First-principles data

* amorphous InGaZnO<sub>4</sub> with a low mass density of 5.53 g cm⁻³, In atom (neighbours O at 2.07, 2.09, 2.28, 2.37 and 2.37 Å; nearest metal Zn at 3.14 Å; 2.11 Å from the defect) with the most spin in its sphere at an O vacancy (charge +1; the missing O was bonded to 2 In and 1 Zn; nearest metals In at 2.1 Å, In at 2.1 Å, Zn at 2.7 Å, Zn at 3.6 Å and Zn at 3.7 Å): LAK on r²SCAN geometries (remark: a learned potential made the glass; it may ionize in a larger cell; this form is never the stable one in HSE06) net s spin on the atom (in its PAW sphere) 0.084 electrons, net p spin on the atom (in its PAW sphere) 0.047 electrons, net d spin on the atom (in its PAW sphere) 0.003 electrons